transition state of the gas-phase ligand exchange RhCl3 + Si(CH3)3(N(CH3)2) → Rh(N(CH3)2)Cl2 + SiCl(CH3)3, singlet PES by ωB97X-D3(BJ) -> bond-breaking Rh···Cl distance 2.33 Å, Rh–Cl Mayer BO (bond being broken) 0.63, bond-breaking Si···N distance 2.08 Å, Si–N Mayer BO (bond being broken) 0.52, bond-forming Rh···N distance 1.93 Å, Mayer bond order of the forming Rh-N bond 0.82